Simulation summary

At the r2SCAN+rVV10 level, a free-standing (101) slab of monoclinic (P21/c) ZrO$_{2}$ with 8 cation layers (H$_{2}$O adsorbed on both faces, 2 per 42 Å² on each) (remark: the same calculation in HSE06 missed its lab check; sensitive to the arrangement of H; the k-mesh can miss a band edge) shows an ionization energy from the bulk VBM averaged over both surfaces of 7.12 eV.

According to one-shot HSE06 on r2SCAN+rVV10 orbitals and geometries, a free-standing α-PbO$_{2}$-type (Pbcn) SnO$_{2}$(001) slab with 6 cation layers (2×1 slab supercell, top and bottom each binding 3 HF per 54 Å² cell, (hkl) in the 4.7 × 5.7 × 5.2 Å setting) (remark: not checked against measurements; sensitive to the arrangement of H; the k-mesh can miss a band edge) has an ionization energy averaged over both surfaces of 9.18 eV, an electron affinity referenced to the mean vacuum level of the two surfaces of 6.38 eV and a theoretical E$_{gap}$ (counting any surface states) of 2.80 eV.

According to r2SCAN+rVV10, a freestanding (111)-oriented Hf$_{0.5}$Zr$_{0.5}$O$_{2}$ thin film 10 cation layers thick, cut from the ferroelectric orthorhombic Pca2_1 phase (polar axis: c, ordering: alternate Hf and Zr planes, adsorbates: none) (remark: the same calculation in HSE06 missed its lab check; the k-mesh can miss a band edge) has an E$_{vac}$ − E$_{VBM}$(bulk) at the positive polar surface of 5.33 eV and an ionisation energy from the bulk band edge (polarisation's negative face) of 9.28 eV.

At the one-shot HSE06 on r2SCAN+rVV10 orbitals and geometries level, a free-standing 6-cation-layer film of hexagonal P-3m1 La$_{2}$O$_{3}$ with (0001) faces (indexed on a 3.9 × 3.9 × 6.1 Å cell, 2×2 cell, bare, 2 Sr for La and 1 O vacancy per 53 Å² cell, dopants in the middle layers) (remark: not checked against measurements; the k-mesh can miss a band edge) shows an ionization energy (IE) on the side with the higher vacuum energy of 6.40 eV, an ionization energy (IE) on the side with the lower vacuum energy of 6.19 eV, a χ (face with higher E$_{vac}$) of 1.57 eV, an EA (lower-vacuum-level face) of 1.36 eV and a theoretical E$_{gap}$ (counting any surface states) of 4.84 eV.

At the one-shot HSE06 on r2SCAN+rVV10 orbitals and geometries level, a nonpolar o-phase (Pbcn) HfO$_{2}$ (101) film with 8 layers of metal ions and vacuum on both sides (hkl in the 4.9 × 5.7 × 5.2 Å cell setting, 2 H$_{2}$O/41 Å² adsorbed on each face) (remark: this method missed its lab check; sensitive to the arrangement of H; the k-mesh can miss a band edge) shows an ionization energy from the bulk VBM averaged over both surfaces of 7.85 eV.

At the r2SCAN+rVV10 level, a freestanding (100)-oriented ZrO$_{2}$ thin film 6 cation layers thick, cut from the ferroelectric orthorhombic Pca2_1 phase (polar axis c, 1×2 cell, bare, doped with 1 Nb for Zr and 1 N for O per 51 Å² cell, dopants in the middle layers) (remark: not checked against measurements; the doped film is only metastable; the k-mesh can miss a band edge) shows an ionization energy (IE) on the side with the higher vacuum energy of 7.58 eV, an ionization energy (IE) on the side with the lower vacuum energy of 7.51 eV, a χ (face with higher E$_{vac}$) of 4.12 eV, an EA (lower-vacuum-level face) of 4.05 eV and a theoretical E$_{gap}$ (counting any surface states) of 3.46 eV.

At the r2SCAN+rVV10 level, a freestanding (001)-oriented ZrO$_{2}$ thin film 6 cation layers thick, cut from the ferroelectric orthorhombic Pca2_1 phase (c as the polar axis, 1×2 supercell of area 53 Å², positive and negative faces capped with 2 OH⁻ and 2 H⁺ respectively, 1 Zr replaced by Sn in the cation layer nearest the positive face) (remark: not checked against measurements; sensitive to the arrangement of H; the k-mesh can miss a band edge) shows an ionization potential (IP) on the positive-polarization side of 6.83 eV, an ionisation energy at the polarisation's negative face of 5.91 eV, an electron affinity E$_{vac}$ − E$_{C}$ on the side with positive bound polarization charge of 3.45 eV, a depth of the conduction band minimum below the vacuum level of the negative polar face of 2.53 eV and a theoretical E$_{gap}$ (counting any surface states) of 3.39 eV.

At the one-shot HSE06 on r2SCAN+rVV10 orbitals and geometries level, a free-standing 6-cation-layer film of hexagonal P-3m1 La$_{2}$O$_{3}$ with (0001) faces (bare (2×2) cell, 1 Sc_La per 53 Å², dopants in the outermost cation layer, indexed on a 3.9 × 3.9 × 6.1 Å cell) (remark: not checked against measurements; includes a lasting rearrangement of the host; the k-mesh can miss a band edge) shows a depth of the valence band maximum below the vacuum level of the face near the dopants of 4.83 eV, an ionization energy (IE) on the side opposite the dopants of 6.45 eV, a χ (dopant-side surface) of 1.38 eV, an electron affinity of the far surface of 3.00 eV and a theoretical E$_{gap}$ (counting any surface states) of 3.45 eV.